Simulation summary

ωB97X-D3(BJ) gives gaseous Ge(OH)4 (name: tetrahydroxygermane) a zero point energy (ZPE) of 1.519 eV.

PBEsol ΔSCF on r2SCAN geometries gives a Li interstitial (Li_i) in GaN (charge +1, atom: Ga with 4 N at 1.89 to 2.01 Å and 1 Li at 2.32 Å, 2.3 Å from the defect) (remark: such values missed their lab check, which had only other elements) a Ga 2p core-electron binding energy shift (ΔCEBE) relative to the pristine lattice of 0.62 eV.

DFT (PBEsol) gives a solute Al atom at the (111) pure twist boundary (Σ7 CSL) in fcc Cu (area per solute atom of 1.16 nm²) (remark: only its sign in r2SCAN was checked against measurements) a Rice-Wang change in work of separation per solute atom, solute at its most stable site on either fracture surface (negative if embrittling) of -0.11 eV.

ωB97M-V//PBE0-D3(BJ) predicts that the gas-phase reaction WEt6 + H2O → WEt5(OH) + C2H6 (remark: not checked against measurements) has a molar enthalpy of reaction, Δ_rH_m, at 298 K of -142.1 kJ/mol, a reaction Gibbs free energy at 298 K and 1 bar of -144 kJ/mol, a reaction Gibbs free energy at 500 K and 1 bar of -146 kJ/mol and a reaction Gibbs free energy at 700 K and 1 bar of -148 kJ/mol.

scalar-relativistic r2SCAN predicts that a free pair of neutral nickel and zirconium atoms (most stable electronic state found, E = 0 for the dissociated atoms) (remark: not checked against measurements; r2SCAN's free Zr atom has a configuration that isn't the lowest in CCSD(T)) has an interatomic potential at 0.9 Å of 172.9 eV, an interatomic potential at 1 Å of 102.8 eV, an interatomic potential at 1.1 Å of 61.44 eV, an interatomic potential at 1.2 Å of 36.19 eV, an interatomic potential at 1.3 Å of 20.60 eV and an interatomic potential at 1.4 Å of 11.05 eV.

DFT (PBEsol) gives the band of the Si-N stretch of NH2 bonded to Si (mixed with the motion of the slab's own bonds; bend of NH bonded to two Si; one mode per cell) at the reacting site after the step N-HfCl3* + NH3 → N-HfCl2(NH2)* + HCl (earlier: HfCl4 binds at N-H and loses Cl as HCl) on β-Si3N4(0001) with 6.0 NH2 and 6.0 NH per nm² (1.5 nm² cell) (remark: not checked against measurements; the product may have lower forms; rough, from few k-points) an IR intensity per cell summed over both in-plane directions of 10 km/mol.

HSE06 on r2SCAN+rVV10 geometries gives In-doped layered hexagonal AlN (4.17% of cation sites, layers held flat) (0 GPa, Al46In2N48 quasirandom supercell, single configuration) (remark: not checked against measurements) a valence-band-edge shift from the wurtzite phase, referenced to the anions of 1.15 eV and a CBO with respect to the wurtzite phase (anion-aligned, positive if higher than in wurtzite) of 0.35 eV.

ωB97X-D3(BJ) gives gaseous GeCl4(py) (name: tetrachloro(pyridine)germanium) a largest angle subtended at Ge by Cl and N of 177 °.

DFT (PBEsol) predicts that interstitial Cl at the 1/2⟨111⟩ 71° mixed dislocation in Mo (space group Im-3m) (Burgers vector 1/2⟨111⟩, line along ⟨111⟩, glide plane (110), one defect per 8.1 Å of line) (remark: the same calculation in r2SCAN missed its lab check in other metals) has a binding energy to the dislocation (positive = attractive) of 4.84 eV.

TASK predicts that substitutional Al on an Zn site near the amorphous Al2O3/amorphous InGaZn4O7 interface (6.7 Å deep in a-InGaZn4O7, measured from interface 1) (remark: one site in one model; shallow levels aren't counted) has a Fermi-level-independent charge state in the band gap of amorphous InGaZn4O7 of 1 e.

r2SCAN ΔSCF on r2SCAN+rVV10 geometries predicts that an S atom (bonded to H and C, and to Al of the surface) of intact adsorbed EtSH on Al2O3 (amorphous, 7.2 surface OH per nm²) (adsorbate coverage of 0.90 per nm²) (remark: its lab check passed, but had no case like this; one small patch, and a learned potential made the glass; the surface is metastable, as it has a lower form) has a S 2p3/2 binding energy (referenced to the vacuum level of the adsorbate-free surface, calibrated to one measured line) of 169.42 eV.

LAK with a full core hole on r2SCAN geometries gives an O atom (of a hydroxyl; neighbours Ga at 1.89 Å (which has 4 O), Zn at 2.03 Å (4 O); H at 0.984 Å; 0.98 Å from the defect) at interstitial H (charge +1; as a hydroxyl; nearest metals Ga at 2.3 Å, Ga at 2.4 Å, Zn at 2.6 Å, Zn at 2.6 Å and Ga at 2.9 Å) in glassy InGaZnO4 (remark: such values missed their lab check; a learned potential made the glass) an O K-edge NEXAFS onset shift referenced to the same atom without the defect of 1.63 eV and a defect-induced shift of the same atom's O K-edge absorption centroid of 0.71 eV.

r2SCAN+rVV10 gives a parallel bilayer of InSe in AbbA AbbA stacking (anion positions in capital letters, lowest atomic plane first) (remark: not checked against measurements) a stacking energy relative to AbbA BccB of 85.71 meV per unit cell and an interlayer distance between facing atomic planes of 3.884 Å.

RPBE//rev-vdW-DF2 predicts that the reaction TiI* + H* → Ti* + HI* on Al-terminated γ-TiAl(110) (remark: this method puts whole depositions too far uphill) has a reaction energy with each species adsorbed separately of 2.45 eV.

hybrid DFT (HSE06) gives a C atom (bonded to 4 Si at 1.87 to 1.93 Å; 1.9 Å from the defect's centre; 1.3 Å into the 4H-SiC from the interface at the Si face (0001) of 4H-SiC) at a Si dangling bond (backed by three C) (charge 0; spin moment 1 μB; 0.7 Å into the 4H-SiC from the interface at the Si face (0001) of 4H-SiC) in a stack of N-incorporated SiO2 on the polar surfaces of 4H-SiC (remark: one small model of the interface) a ground-state IAO charge of C of -1.05 e.

hybrid DFT (HSE06) gives a Cu interstitial (Cu_i) in tetragonal perovskite BaTiO3 (remark: the perfect host is probably unstable at 0 K; a further charge may be stable; a lower state may be missing; this method missed its lab check) a highest stable charge state of 3 e and a lowest stable charge state of 0.00 e.

r2SCAN+rVV10 gives monoclinic (P21/c) Hf0.5Zr0.5O2 with S on 6.25% of the anion sites (stress-free, one quasi-random Hf16Zr16O60S4 cell) an effective coordination number around Hf of 6.6, a mean bond length around Hf of 2.146 Å, an effective coordination number around Zr of 6.4, a mean bond length around Zr of 2.157 Å, an effective coordination number around O of 3.4 and a mean bond length around O of 2.145 Å.

rev-vdW-DF2 predicts that the C_Co defect 3.8 Å beneath the Si-terminated (111) surface of CoSi2 has a height of C relative to the top atomic plane of the clean surface of -3.57 Å, a C off-centering distance of 0.60 Å, a nearest-neighbor C–Si distance of 1.98 Å, an AIM atomic charge q_C of -2.18 e and a maximum host-atom displacement Δr_max of 0.26 Å.

ωB97X-D3(BJ) gives the transition state of the gas-phase oxidative addition Ir(acac)(cod) + H2 → IrH2(acac)(cod) (singlet path; acac: acetylacetonate, cod: 1,5-cyclooctadiene) an unsigned imaginary frequency νi of 553 cm-1 and a Hirshfeld fragment charge (first reactant) of -0.01 e.

DFT (r2SCAN) gives In2O3 (Ia-3) doped on In sites at an atomic ratio Ge/(Ge + In) = 6.25% (1.9×10²¹ cm⁻³) (dopants: neutral and periodic, site neighbors: 6 O, lattice: undoped r2SCAN, site symmetry: -3, SOC: off) (remark: not checked against measurements; another form is close in energy, and other methods may prefer it) a number of delocalised electrons contributed per dopant of 1.

DFT (r2SCAN) gives an O atom (bonded to 3 In and 1 Ga; 2.71 Å from the defect) at interstitial H (charge +1; as a hydroxyl; nearest metals In at 2.5 Å, In at 2.7 Å, In at 2.7 Å, Ga at 2.8 Å and Ga at 2.9 Å) in a-In-Ga-O (cation ratio In:Ga = 3:1) (remark: such values missed their lab check; a learned potential made the glass; includes a lasting rearrangement of the glass) an oxygen-17 quadrupolar coupling C_Q of -2.45 MHz and an EFG asymmetry parameter η of 0.80.

r2SCAN + Boltzmann transport with a constant mean free path predicts that La2Al3Ge4 (space group Cmce) (geometry optimized at the r²SCAN level, axis convention a < c < b) (remark: not checked against measurements) has a Δρ⊥/ρ0 (orbital, averaged over three axes, Bλ = 100 T·nm) of 2.8 %, a Δρ⊥/ρ0 (orbital, averaged over three axes, Bλ = 1000 T·nm) of 58 %, an orbital Δρ/ρ (B ∥ I, three-axis average, Bℓ = 100 T nm) of 1.3 % and an orbital Δρ/ρ (B ∥ I, three-axis average, Bℓ = 1000 T nm) of 21 %.

DFT (r2SCAN) gives O_i defect in amorphous In-Ga-Zn oxide, cation ratio In:Ga:Zn = 5:1:3 (charge 0, as a peroxide ion, with O bonded to In at 2.17 Å, In at 2.21 Å, and O bonded to Zn at 2.00 Å, Zn at 2.07 Å, Zn at 2.19 Å) (remark: a learned potential made the glass) a d_O–O of 1.473 Å, a highest harmonic vibrational frequency of the defect atoms (host fixed) of 910 cm-1 and a mean Bader charge on those oxygen atoms of -0.70 e.

ωB97X-D3(BJ) predicts that the gas-phase oxidative addition Ru(Me-amd)2(CO) + NH3 → RuH(Me-amd)2(NH2)(CO) (Me-amd: N,N'-dimethylacetamidinate) has a S(TS) − S(separated reactants) at 298 K and 1 bar on the singlet spin surface of -176.9 J/(mol K) and a ZPVE term in the enthalpy barrier for the singlet channel with respect to infinitely separated reactants of 2.5 kJ/mol.

hybrid DFT (HSE06) predicts that In/Nb co-doped tetragonal ZrO2 (P42/nmc) with 6.25% In and 6.25% Nb on the cation sites (0 GPa, Zr28In2Nb2O64 quasirandom supercell, single configuration) (remark: not checked against measurements) has a shortest axis of the pseudocubic unit cell of 5.073 Å, an intermediate pseudo-cubic cell parameter of 5.081 Å and a longest pseudocubic axis of 5.234 Å.

PBE0-D3(BJ) predicts that the gas-phase reaction LaCp3(NH3) → LaCp3 + NH3 (remark: not checked against measurements) has a BDE at 298 K of 73.8 kJ/mol and a ΔS_rxn at 298 K and 1 bar of 132 J/(mol K).

ωB97X-D3(BJ) predicts that gaseous B(OEt) (name: ethoxoboron) has a zero point energy (ZPE) of 1.968 eV.

DFT (PBEsol) predicts that a freestanding 0.43 nm thick membrane with (10-10) surface orientation, made of Co (space group P63/mmc) (4 atomic planes, top and bottom Co-terminated and truncated 0.71 Å above the next plane, [0001] transport at 300 K) (remark: not checked against measurements) has a width-normalized ballistic conductance at ΔEF = -0.2 eV of 6.10 G₀/nm, a width-normalized ballistic conductance at ΔEF = -0.1 eV of 6.14 G₀/nm, a width-normalized ballistic conductance at ΔEF = +0.1 eV of 7.76 G₀/nm and a width-normalized ballistic conductance at ΔEF = +0.2 eV of 8.02 G₀/nm.

hybrid DFT (HSE06) predicts that Mg on Si's site next to interstitial H in α-quartz SiO2 (space group P3221) (net spin 0 μB at charge +1 and 1 μB at charge 0, in a metastable form at charge +1) (remark: it has rearranged away from the named sites; a lower electronic state was found; one vibration describes it poorly; such barriers missed their lab check, and real ones can be far lower) has a classical hole trapping barrier from configuration-coordinate potential energy curves, defect charge 0 before capture of 0.71 eV.

hybrid DFT (HSE06) predicts that Zr_N in free-standing monolayer β-ZrNCl (remark: the same atoms are lower as another defect; a carrier spreads over the cell; such sites, shapes and spins missed their lab check) has an overall spin moment when the charge is 0 of 1 Bohr magnetons.

transition-state theory on r2SCAN+rVV10 predicts that the reaction [C2H3O2]* + Ta(NMe2)5 → NMe2* + [C2H3O2]Ta(NMe2)4* (Ta(NMe2)5 = pentakis(dimethylamido)tantalum) at a full inhibitor layer of acetic acid (bound by AcOH → C2H3O2* + ½ H2; 7.4 per nm²), less one molecule per cell, on clean W(110) (lateral cell area 1.48 nm², under 10 Pa of gas) (remark: not checked against measurements; from a constrained structure, not a true saddle; with estimated vibrations) has a log10 of the prefactor of the reaction from the adsorbed state in s⁻¹ at 250 °C of 9.6 and a log10[k(250 °C)/s⁻¹] for the adsorbed precursor state reacting of -68.0.

rev-vdW-DF2 gives Ir(MeCp)(chd) adsorbed on Ir(111) precovered with 5.6 NH per nm² (1.61 nm² cell, chd: 1,3-cyclohexadiene) (remark: the layer has a lower arrangement that the search missed; the search may have missed a lower arrangement of the layer) a longest Ir–C bond in the adsorbed species of 2.27 Å and a maximum C-C bond length within the adsorbate of 1.54 Å.